Calculated properties

formula, space group, case, method, theoretical energy gap [eV]
PbSeS, Pmn21, -, r2SCAN, 0.66
WAlS4, Cmmm, +3.6% shear strain between [100] and [001], HSE06, 0.00
Br₃Hg₂I, "Cm, no. 8", pressurized to 2 GPa, DD-r2SCANH, 3.13
Sc3S2, R-3m, "+2.4% uniaxial strain along [0001], other dimensions held", HISS, 0.00
CaCu₂, "Imma, no. 74", fixed CaAu₂ cell, r2SCAN, 0.00
Mg2CdBN3, P63/mmc, -, TPSSh, 0.40
CN₃Ta₂V₂, "P3m1, no. 156", -, PBEsol+SOC, 0.00
O₅Sr₂Zn₃, "Immm, no. 71", -, HISS, 2.79